{"formula": "thermal ALD of Mo on Mo(321) from MoO2Br2, then Al(CH3)3", "case": "doses: 10 Pa for 2 s then 100 Pa for 10 s, with 5 s purges", "xc": "a mean-field microkinetic model on rev-vdW-DF2 (worse than guessing on published processes)", "remark": "this model missed its lab check; every site acts as a step edge in the model; saturation is unsure, as dense layers rebuild the surface; no growth of Mo, with solid C favoured; that may be false, as this functional puts deposition too far uphill", "net Mo loading per cycle at T = 200 °C [atoms/nm²]": 0.00}